Within rev-vdW-DF2, Ru(C2H5)Cp(CO)2 adsorbed on Ru(10-11) (remark: this method missed its lab check on binding energies; some starts fell apart, so it may be short-lived) is found to have a harmonic Gibbs free energy of adsorption at 10 Pa and 200 °C of -1.86 eV, a harmonic Gibbs free energy of adsorption at 10 Pa and 300 °C of -1.53 eV and a harmonic Gibbs free energy of adsorption at 10 Pa and 400 °C of -1.21 eV.

Mo(321) with adsorbed SiH2Br2 was studied in rev-vdW-DF2 (remark: this method missed its lab check on binding energies; some starts fell apart, so it may be short-lived), where its harmonic Gibbs free energy of adsorption at 10 Pa and 200 °C equals 0.20 eV, its harmonic Gibbs free energy of adsorption at 10 Pa and 300 °C equals 0.44 eV and its harmonic Gibbs free energy of adsorption at 10 Pa and 400 °C equals 0.68 eV.

Within rev-vdW-DF2, MoOI4* on the Si-terminated hexagonal MoSi2(10-11) surface (remark: this method missed its lab check on binding energies) is found to have a harmonic Gibbs free energy of adsorption at 10 Pa and 200 °C of -2.47 eV, a harmonic Gibbs free energy of adsorption at 10 Pa and 300 °C of -2.17 eV and a harmonic Gibbs free energy of adsorption at 10 Pa and 400 °C of -1.87 eV.